## tetragonal O4 Si1 Zr1 in I4_1/amd, vacancy–La complex (V_O–La_Zr), in its lowest form at each charge
r2SCAN meta-GGA results
remark: not checked against measurements
relaxation volume of the defect with charge -1, electron chemical potential at the VBM: 12.1 Å³
relaxation volume for q = -1, EF at the CBM: 7.7 Å³
formation energy shift per percent of tensile biaxial (001) strain, q = -1, at EF = EV: -203 meV/%
rate of change of the formation energy with uniaxial-stress tensile strain along [100], q = -1, Fermi energy at the valence band edge, lowest value over orientations: -125 meV/%
max ∂E_form/∂ε for [100] uniaxial stress, tension positive, maximum taken over orientations, charge state q = -1, εF = VBM: -69 meV/%

## diamond-cubic Ge, N–Al complex (N_Ge–Al_Ge), in its lowest form at each charge
DD-r²SCAN results
Ω_rel at q = 0: -25.6 Å³
strain derivative of the formation energy in charge state 0 under tensile biaxial strain in the (001) plane: 154 meV/%
dE_f/dε for uniaxial stress ∥ [110] (ε > 0 in tension, q = 0, min. over orientations): 71 meV/%
highest slope of formation energy vs. tensile strain among defect orientations, uniaxial stress along [110], charge 0: 79 meV/%

## monoclinic HfO2 in P21/c, C on O's site next to Nb on Hf's site, in its lowest form at each charge
DD-r²SCAN results
remark: not checked against measurements
relaxation volume of the defect with charge -1, electron chemical potential at the VBM: 3.5 Å³
relaxation volume for q = -1, EF at the CBM: 2.3 Å³
formation energy shift per percent of tensile biaxial (001) strain, q = -1, at EF = EV: -25 meV/%
slope of defect formation energy vs. tensile strain, uniaxial stress along [100], charge -1, Fermi level at the valence band edge: -57 meV/%

## α-BeO, vacancy–F complex (V_O–F_O), in the lowest form on its migration path
DFT (PBEsol) results
remark: a rival form or path lies close; not checked against measurements
relaxation volume of the defect with charge +1, electron chemical potential at the VBM: 0.1 Å³
relaxation volume for q = +1, EF at the CBM: 7.8 Å³

## sapphire (Al2O3), Mg–Ge complex (Mg_Al–Ge_Al), in its lowest form at each charge
HSE06 hybrid DFT results
remark: not checked against measurements
relaxation volume of the defect with charge +1, electron chemical potential at the VBM: 6.8 Å³
relaxation volume for q = +1, EF at the CBM: 15.0 Å³

## zinc-blende ZnSe in F-43m, Zn vacancy, in its lowest form at each charge
DD-r²SCAN results
remark: not checked against measurements
Ω_rel at q = 0: 0.3 Å³
(dE_f/dε_∥)_min over orientations, (001) biaxial strain, tension positive, q = 0: -36 meV/%
largest (most positive or least negative) strain derivative of the formation energy among defect orientations, (001) biaxial tension, q = 0: 70 meV/%
dE_f/dε for uniaxial stress ∥ [110] (ε > 0 in tension, q = 0, min. over orientations): -18 meV/%
highest slope of formation energy vs. tensile strain among defect orientations, uniaxial stress along [110], charge 0: 64 meV/%

## hexagonal GaN, O–Mn complex (O_N–Mn_Ga), in its lowest form at each charge
r2SCAN meta-GGA results
remark: not checked against measurements
Ω_rel at q = 0: 3.7 Å³
strain derivative of the formation energy in charge state 0 under tensile biaxial strain in the (001) plane: -76 meV/%
dE_f/dε for uniaxial stress ∥ [100] (ε > 0 in tension, q = 0, min. over orientations): -28 meV/%
highest slope of formation energy vs. tensile strain among defect orientations, uniaxial stress along [100], charge 0: -21 meV/%

## zinc-blende GaAs in F-43m, interstitial Rh, in its lowest form at each charge
r2SCAN meta-GGA results
relaxation volume of the defect with charge -1, electron chemical potential at the VBM: 11.4 Å³
relaxation volume for q = -1, EF at the CBM: -6.3 Å³
formation energy shift per percent of tensile biaxial (001) strain, q = -1, at EF = EV: -59 meV/%
rate of change of the formation energy with uniaxial-stress tensile strain along [110], q = -1, Fermi energy at the valence band edge, lowest value over orientations: -31 meV/%
max ∂E_form/∂ε for [110] uniaxial stress, tension positive, maximum taken over orientations, charge state q = -1, εF = VBM: -27 meV/%